Computed values

| formula | system | method | remark | result |
|---|---|---|---|---|
| SOCl2 adsorbed on bare NiSi(010), in the setting Pnma, whose b is the shortest axis | coverage 0.89 per nm², intact | r2SCAN+rVV10 | the thin slab distorts; the surface is metastable, as it has a lower form; at best metastable, as a reacted form is lower in r2SCAN+rVV10 | shortest bond from adsorbate S to surface Si 2.52 Å; shortest bond from adsorbate Cl to surface Ni 2.26 Å; shortest bond from adsorbate O to surface Si 1.74 Å; largest change in S-Cl bond length on adsorption 0.313 Å; largest change in S-O bond length on adsorption 0.139 Å |
| atomic S adsorbed on α-cristobalite SiO2(101) with 4.9 single silanols per nm² | adsorbate density 0.61 nm^-2 | r2SCAN+rVV10 | at best metastable, as a reacted form is lower in r2SCAN+rVV10; a bond of the surface opens | shortest bond from adsorbate S to surface Si 2.11 Å; shortest bond from adsorbate S to surface O 1.67 Å |